Calculated properties

Q³ α-cristobalite SiO2(101) surface (4.9 SiOH nm⁻²), band of the Mo-O stretch of O bonded to Mo and Si (mixed with the Si-O stretch of O bonded to Mo and Si; bend of OH bonded to Si; one mode per cell) at the reacting site before the step O-MoCl4* + BEt3 → O-MoEtCl3* + BEt2Cl (earlier: MoCl5 binds at O-H and loses Cl as HCl), 1.6 nm² cell; PBEsol (remark: such values missed their lab check in r2SCAN+rVV10); harmonic normal-mode frequency: 954 1/cm
Mo(110) bearing 0.5 ML O at threefold hollow sites in a (2×1) arrangement, band of the rock of CH3 bonded to Si (mixed with the antisymmetric Si-C stretch of CH3 bonded to Si; the 3rd highest in wavenumber of 3 such; 3 modes per cell) at the reacting site after the step SiMe3(NMe2) → SiMe3* + NMe2*, 1.1 nm² cell; rev-vdW-DF2 (remark: such values missed their lab check in r2SCAN+rVV10; the product may have lower forms); intensity-weighted band centre (harmonic): 665 1/cm
bare silicon (001) surface with a 2×1 reconstruction, band of the bend of OH bonded to Ge (one mode per cell) at the reacting site after the step H2O(g) → OH* + H* (at neighbouring atoms of two dimers in one row (bare Ge and bare Ge)), 2.4 nm² cell; PBEsol (remark: the product may have lower forms); harmonic normal-mode frequency: 883 1/cm
2H-moly disulfide (P6_3/mmc), P_S–C_S complex, 2H polytype, at the measured lattice, charge -1, C3v symmetry, local vibrational mode: the highest of 2, 2-fold degenerate; r2SCAN; mode frequency (harmonic): 706 1/cm; ω_harm (reduced displacement set for functional comparison): 709 1/cm; ω_harm (¹²C → ¹³C at the defect's C): 681 1/cm
InGaZnO4 (amorphous, surface OH: 6.9 nm⁻²), band of the O-H stretch of weakly hydrogen-bonded OH bonded to Ga (one mode per cell) at the reacting site after the step O-H* + AlMe3 → O-AlMe2* + CH4, 1.2 nm² cell; r2SCAN+rVV10 (remark: such values missed their lab check in r2SCAN+rVV10; one small patch, and a learned potential made the glass; the product may have lower forms); harmonic normal-mode frequency: 3763 1/cm; harmonic frequency with H replaced by D: 2739 1/cm
bare Ir(111), band of the skeletal bend at C bonded to three C and Ru (mixed with the C-C stretch of CH2 bonded to two C; skeletal bend at CH bonded to two C and Ru; the lower in wavenumber of 2 such; one mode per cell) at the reacting site after the step Ru(EtCp)2 → C14H17Ru* + H* (Ru(EtCp)2 dissociates at a C-H bond of an ethyl's CH3), 1.0 nm² cell; rev-vdW-DF2 (remark: such values missed their lab check in r2SCAN+rVV10; the product may have lower forms); harmonic normal-mode frequency: 589 1/cm
ZnO (zinc monoxide), Si_Zn–N_O complex, charge +1, Cs symmetry, local vibrational mode: the 3rd highest of 10, mainly a stretch of O-Si; r2SCAN (remark: its lab check passed, but had no case like this); mode frequency (harmonic): 765 1/cm; harmonic frequency with the defect's ²⁸Si replaced by ³⁰Si: 754 1/cm; harmonic frequency ω with an O atom 1.69 Å away from the defect's Si labeled as ¹⁸O instead of ¹⁶O: 759 1/cm
hydroxylated m-HfO2(-111) surface (OH coverage: 2.3 nm⁻² terminal, 2.3 nm⁻² bridging), band of the bend of OH bonded to two Hf (the 4th highest in wavenumber of 6 such; one mode per cell) at the reacting site after the step O-H* + TaCl5 → O-TaCl4* + HCl, 1.3 nm² cell; rev-vdW-DF2 (remark: such values missed their lab check in r2SCAN+rVV10; the product may have lower forms); harmonic normal-mode frequency: 861 1/cm